Calculated properties

Calculations on ordered Hf<sub>0.4</sub>Zr<sub>0.6</sub>N (C2/m) (ε<sub>biax</sub> = +1.2% in the (010) plane) with PBEsol yield a longest distance from Hf to its first shell of neighbours of 2.269 Å and a strain normal to the (010) plane of -0.859 %.
Calculations on ordered Hf<sub>0.5</sub>Zr<sub>0.5</sub>C (R-3m) (ε<sub>biax</sub> = -3.6% in the (0001) plane) with SevenNet-0 (machine-learned potential) yield a volume of 12 Å³ per atom.
With r2SCAN, we obtain for the cadmium indium tin antimonide CdIn<sub>2</sub>SnSb<sub>4</sub> (Cm) ((001)-plane biaxial strain: +1.5%, cell clamped out of plane) (remark: doubtful) a density of states within about 0.2 eV of the Fermi level of 0.027 states/eV per atom.
Calculations on NiCuAl2 (P4mm) with BLYP yield a computed band gap of 0.0 eV.